Simulation summary

1. CuAu-ordered Ga2AsSb (space group P-4m2), +2.4% biaxial strain in the (001) plane, other dimensions held: r²SCAN average nearest-neighbor distance ⟨d_NN⟩ 2.571 Å, shortest Ga–neighbor distance in the first coordination shell 2.543 Å, longest Ga–X distance (X = first-shell neighbor) 2.655 Å